{"formula": "V_O + N near the interface of a-ZrO2 on a-SiO2", "case": "distance from interface 1 into the amorphous ZrO2: 1.2 Å", "xc": "HISS", "remark": "one site in one model; the defect moves or rebonds away from this site; a lower structure may be missing; includes a wider rearrangement of the stack; an unsure charge correction; not checked against measurements", "binding energy (positive if bound) relative to a free N atom (Fermi level at the VBM of amorphous ZrO2) [eV]": 10.05, "binding energy (positive if bound) relative to a free N atom (Fermi level at mid-gap of amorphous ZrO2) [eV]": 1.99}
{"formula": "amorphous 4:1:1 indium-gallium-zinc oxide", "case": "H atom (of a hydroxyl; nearest O at 0.980 and 1.81 Å; its O has In at 2.20 Å (which has 6 O), In at 2.32 Å (6 O)) at interstitial H (charge -1; as a hydroxyl; nearest metals In at 2.5 Å, In at 2.7 Å, In at 2.8 Å, In at 3.2 Å and In at 3.3 Å)", "xc": "LAK on r2SCAN geometries", "remark": "such values missed their lab check, which had only other elements; a learned potential made the glass; metals trap two of the electrons, and in HSE06 such forms are almost never as stable as charge +1; includes a lasting rearrangement of the glass", "quadrupole coupling C_Q of ²H [MHz]": 0.248, "field-gradient asymmetry η": 0.11}
{"formula": "Nb at the (11-21)[1-100] symmetric tilt grain boundary of hcp Ru", "case": "solute concentration at the boundary of 1 atom/0.84 nm²", "xc": "RPBE", "remark": "only its sign in r2SCAN was checked against measurements", "Rice-Wang change in the work of separation per solute atom (negative if embrittling) (solute left where the cleavage finds it) [eV]": -0.21}
{"formula": "amorphous 3:1:2 indium-gallium-zinc oxide", "case": "nearest metal to an H on metal at interstitial H (charge -1)", "xc": "HSE06 ΔSCF on r2SCAN geometries", "remark": "not checked against measurements; a learned potential made the glass; without the cell's charged background, about 0.2 eV higher per unit of positive charge; some sites aren't minima in HSE06; some sites include a lasting rearrangement of the glass; most sites probably have a lower form", "core-level Zn 2p binding-energy shift (relative to its element's mean in the defect-free film, mean over the 6 sites where it's bonded to 3 O and 1 H) [eV]": 0.00, "core-level Zn 2p binding-energy shift (relative to its element's mean in the defect-free film, mean over the 7 sites where it's bonded to 4 O and 1 H) [eV]": 0.07}
{"formula": "amorphous In-Ga-Zn oxide (In:Ga:Zn = 3:1:1)", "case": "In atom (bonded to 5 O at 2.08 to 2.21 Å), defect-free, quenched sample 8", "xc": "HSE06 on r2SCAN geometries", "remark": "such values missed their lab check, which had only other elements; a learned potential made the glass", "quadrupole coupling C_Q of ¹¹⁵In [MHz]": 297}
{"formula": "an O vacancy in amorphous In-Al-Zn oxide (In:Al:Zn = 3:1:2)", "xc": "HISS", "remark": "a learned potential made the glass; not checked against measurements; some of its traps are shallow in r2SCAN, and may ionise in a larger cell", "standard deviation over sites of the transition level (+2/0) [eV]": 0.41, "standard deviation over sites of the transition level (+2/0, after any downhill hop at each charge) [eV]": 0.39, "standard deviation over sites of the transition level (+2/0, with both charges kept at one site) [eV]": 0.40}
{"formula": "Ag", "sg": "Fm-3m, cubic", "case": "W on a lattice site", "xc": "RPBE on r2SCAN geometries", "remark": "not checked against measurements", "solution energy (against bulk W) [eV]": 3.50}
{"formula": "AlN", "case": "defect pair of a Si substitutional on Al and a N vacancy defect, charge -1, spin 1/2, about Cs symmetry, nucleus: N with 4 Al at 1.88 to 2.00 Å, 2.0 Å from the atom with the most spin, mean of 2 alike", "xc": "HSE", "isotropic ¹⁴N hyperfine coupling a [MHz]": 18.1, "axial ¹⁴N hyperfine coupling b (A∥ = a + 2b) [MHz]": 1.37, "quadrupole coupling eQVzz/h of ¹⁴N [MHz]": 0.51, "field-gradient asymmetry η": 0.85, "net spin on the atom (in its Voronoi cell) [electrons]": 0.035, "net s spin on the atom (in its PAW sphere) [electrons]": 0.006}